Computed values

Task: estimate the rev-vdW-DF2 result for solid Zn2(C6H19N4Si)2(hmds)2 (C6H19N4Si has SMILES CN(C)[Si]([NH-])(N(C)C)N(C)C) (molecular solid, space group: P21/c, formula units per primitive cell: 2).
Answer: Zn-N bond length (avg.) 2.028 Å, minimum intermolecular C–H distance 2.68 Å, shortest intermolecular H···H distance 2.26 Å and minimum intermolecular Si–H distance 3.29 Å